Computed values

DFT (r2SCAN) predicts that S substituting for Al at the coincidence interface of Al-terminated θ-CuAl2(001) with TiN(001) (one solute atom per 0.72 nm², matched at 1:4 surface cells, rotated by 0°, TiN strained by 0.3% and 0.3%) (remark: not checked against measurements; an idealized interface, with no sites tried inside the TiN) has an energy to move a solute from a substitutional site in bulk CuAl2 to the CuAl2 fracture surface (negative if bound) of -2.03 eV.
DFT-PBEsol predicts that the antipolar Pbca phase of HfO2 with 6.25% Si substitution on the cation sublattice (clamped to the polar phase's (111) plane at 0% biaxial strain, in its own lowest orientation, one quasi-random Hf30Si2O64 cell) (remark: not checked against measurements) has an energy relative to the polar o-phase (Pca2_1) film of 18.0 meV per formula unit.
DFT (r2SCAN) gives Cl on O's site next to interstitial O in alpha-Al2O3 in R-3c (charge -1) (remark: such values missed their lab check, which had only other elements) an initial-state Al 2p core-level shift ΔEB with respect to the perfect crystal for the atom at 4.2 Å from the defect centre of -0.26 eV, an initial-state Al 2p core-level shift ΔEB with respect to the perfect crystal for the atom at 4.8 Å from the defect centre of -0.13 eV and an initial-state Al 2p core-level shift ΔEB with respect to the perfect crystal for the atom at 5.7 Å from the defect centre of -0.05 eV.
harmonic transition-state theory on RPBE//rev-vdW-DF2 gives the surface reaction SiHN(CH3)2_ads → SiN(CH3)2_ads + H_ads on C54-type TiSi2(131) terminated by both Si and Ti atoms (axis convention a < b < c) a log10(kf/s⁻¹) at 200 °C of 8.5, a log10(kf/s⁻¹) at 300 °C of 9.4, a log10(kf/s⁻¹) at 400 °C of 10.1 and a log10 of the backward rate constant in site⁻¹ s⁻¹ at 300 °C and unit coverages of 9.2.
r2SCAN ΔSCF on HSE06 geometries gives an In atom (bonded to 5 O at 2.05 to 2.40 Å; 3.2 Å from the defect's centre; 5.5 Å into the amorphous In3GaZn2O8 from the interface) at an O vacancy (charge +2; 2.8 Å into the amorphous In3GaZn2O8 from the interface) in a stack of a-Al2O3/a-In3GaZn2O8 stack (remark: atoms' shifts narrowly missed their lab check; one small model of the interface; includes a wider rearrangement of the stack; atoms move off their sites) a defect-induced shift in the In 3d binding energy of the same atom of 0.35 eV.
r2SCAN+rVV10 predicts that a 6-atom Ag cluster on bare β-Si3N4(0001) (lowest heaped or upright form) (remark: the surface is metastable, as it has a lower form) has a minimum Ag–Ag distance within the cluster of 2.70 Å, a d_min to surface N of 2.19 Å, a Bader net charge on the supported cluster (positive = electron-deficient) of 1.18 e, a total Hirshfeld spin moment of the cluster of 0.0 μ_B and an adhesion energy relative to the free cluster frozen in its supported geometry (positive = bound) of 10.44 eV.
r2SCAN+rVV10 predicts that adsorbed C2H6 on 4H-SiC(0001):H with every surface Si site bearing one H (coverage 1.02 per nm², intact) has an E_def,surf of 0.00 eV, a ΔE_def of the adsorbate of 0.00 eV, an interaction energy between the distorted adsorbate and distorted surface of -0.14 eV and a ΔEc,nl on adsorption (nonlocal dispersion term) of -0.12 eV.
PBEsol + Landauer transport gives W at the Σ5 [001] symmetric tilt grain boundary with (210) boundary plane in fcc Ir (substituting for Ir, 6.05 solute atoms per nm²) (remark: the same calculation in r2SCAN missed its lab check on pure metals' clean boundaries; may not be converged) an increase in resistance-area product over the clean boundary of 0.542 fΩ m², an area-specific resistance of 0.990 fΩ m², an average probability of electron reflection of 67.1 % and a Landauer G/A of 0.6784 ×10¹⁵ S/m².
PBE0-D3(BJ) predicts that the gas-phase reaction Si(nPr)Cl3 + H2O → Si(nPr)Cl2(OH) + HCl has an enthalpy of reaction at 298 K of -10.0 kJ mol⁻¹ and a ΔS_rxn at 298 K and 1 bar of -4 J/(mol K).
r2SCAN+rVV10 gives AlI3 adsorbate on the (101) surface of α-cristobalite SiO2 with a single silanol coverage of 4.9 per nm² (coverage 0.61 per nm², intact) a length of the shortest adsorbate-to-surface Al-O bond of 1.86 Å, a length of the shortest O-H···I H-bond, measured from the surface H atom to the acceptor of 2.76 Å and a largest change in d(Al–I) from the free to the adsorbed molecule of 0.087 Å.
PBEsol on r2SCAN geometries gives an Sc atom inserted into amorphous SiO2 (charge 0, mean over cells' lowest sites) (remark: not checked against measurements; a learned potential made the glass) an E_sol (ref. bulk Sc) of 0.62 eV and an E_sol (ref. free Sc atom) of -3.91 eV.
HISS predicts that the H-decorated O dangling bond at an Al–O–Al site near the interface of monolayer MoS2 capped with amorphous Al2O3 (0.9 Å into the amorphous Al2O3 from interface 2) (remark: one site in one model; a lower structure may be missing; not checked against measurements) has a passivation reaction energy (negative if exothermic) exchanging atoms with H2 molecules (Fermi level at mid-gap of monolayer MoS2) of -1.58 eV.